Calculated properties

r2SCAN meta-GGA predicts that the Σ3 (111)[1-10] symmetric tilt grain boundary (coherent twin) in fcc Rh has a shortest Rh-Rh distance of 2.68 Å.